Task: estimate the CCSD(T)//ωB97X-D3(BJ) result for the gas-phase dissociative electron attachment e⁻ + FeOBr2 → FeBr2 + O⁻ (remark: not checked against measurements; some of this molecule's thresholds have a large triples correction).
Answer: minimum energy thermochemically required for the reaction at 0 K 1.11 eV

Task: estimate the r2SCAN-D4/SMD//B3LYP-D4 result for the cleavage of the Mo–O bond by H2O2 (O–O bond retained) in water for the MoO2(OH)-OMoO2OH cluster model of MoO3 (3 additional explicit H₂O, etchant at 1 mol L⁻¹, path starting with binding of the new group at the metal center) (remark: this method missed its lab check; includes the metal's uptake of water; the metal may hold too few waters; forms with a further bridge, which can be much lower, were left out).
Answer: ΔG of the reactant complex vs. separated reactants (25 °C) -11.0 kJ/mol, G(first intermediate) − G(separated reactants) at 25 °C (intermediate with the bond intact and a new non-water group on the metal) 8.8 kJ/mol, G(INT2) − G(separated reactants) at 25 °C (bond intact, new non-aqua ligand on the metal) 4.3 kJ/mol, ΔG‡ for Mo-O bond cleavage via TS3 measured from the separated reactants at 25 °C 23.9 kJ/mol and ΔGPC relative to isolated reactants (T = 25 °C) -3.8 kJ/mol

Task: estimate the DFT-PBEsol result for a pseudomorphic V film on Au(100) (remark: the same calculation in r2SCAN+rVV10 missed its lab check on wetting; the program warned about an electronic state).
Answer: binding energy per atom of the first monolayer relative to free atoms (positive = bound) 4.76 eV

Task: estimate the LAK + Boltzmann transport with a constant mean free path result for antiperovskite La3InC (r²SCAN geometry) (remark: the same calculation in r2SCAN missed its lab check).
Answer: Hall carrier concentration nH at 295 K (from the magnitude of the mean RH) 0.831 ×10²² cm⁻³ and μH(295 K) per nm of mean free path 1.64 cm2/V·s